Simulation summary

r2SCAN meta-GGA run on Fe2MnGe (F-43m, cubic) finished: Fermi-level density of states = 0.57 per eV per atom
r2SCAN meta-GGA run on Sc2MgPd2 (P4/mbm, tetragonal) (remark: metallic, and in good metals electrons carry most of the heat) finished: K/G = 5.51, P-wave velocity V_P = 4.56 km/s, transverse speed of sound = 1.74 km/s, average sound speed v_avg = 1.98 km/s, Debye temp. = 220 K, κ_ph,min = 0.63 W/m-K